DFT results

alpha-Al2O3 (space group R-3c), Ge on Al's site next to interstitial H, charge -1, spin 1/2, about C3 symmetry, nucleus: Al with 6 O at 1.90 to 1.93 Å, 2.99 Å from the atom with the most spin | r²SCAN on HSE06 geometries | ²⁷Al quadrupolar coupling constant 1.41 MHz | spin density integrated over the atom's Voronoi cell -0.002 electrons
2H-AlN, Nᵢ-Hᵢ associate, charge +1, spin 1/2, about C1 symmetry, nucleus: Al with 4 N at 1.83 to 1.90 Å, 2.66 Å from the atom with the most spin | PBEsol on HSE06 geometries | ²⁷Al quadrupolar coupling constant 12.5 MHz | spin density integrated over the atom's Voronoi cell 0.020 electrons